DFT results

cubic MoHf3C4 in Pm-3m / r2SCAN / cell volume per atom 11.8 Å3/atom
tetragonal InNi6As in P4/mmm, biaxial ε_∥ = +1.2%, (100) plane / PBEsol / cell volume per atom 11.9 Å3/atom